V_O near the interface of an amorphous Al$_2$O$_3$ layer on bixbyite In$_2$O$_3$(001), in the amorphous Al$_2$O$_3$, 5.2 Å away from interface 1
functional: HISS
remark: one site in one model; shallow levels aren't counted; the defect moves or rebonds away from this site; a lower structure may be missing
energetically favored defect charge across the full bandgap of bixbyite In$_2$O$_3$: 2 e